[DFT (PBEsol)] AlCMn2 (space group P6_3/mmc): calculated band gap = 0.0 eV